Calculated properties

reaction Ru(CH3)Cp(CO)2* + O* → Ru(cyclo[CCHCHCHCH])(CH3)(CO)2* + OH* on Ru(0001) precovered with 10.1 O per nm², 1.59 nm² surface supercell; optB88-vdW//rev-vdW-DF2 (remark: the same calculation in rev-vdW-DF2 missed its lab check on clean surfaces' barriers); energy barrier measured from the isolated adsorbed reactants 1.20 eV